Computed values

compound	space group	method	density of states N(E) averaged over approximately E_F ± 0.4 eV [states/eV per atom]	degree of spin polarisation around E_F [%]	maximum site-projected spin moment [μ_B]	measured
tetragonal MnGaGe	P4/nmm	DFT-PBEsol	0.590	-39.12	1.787	ordered moment 1.66 μB (Cu2Sb type, for Mn, M(I) site)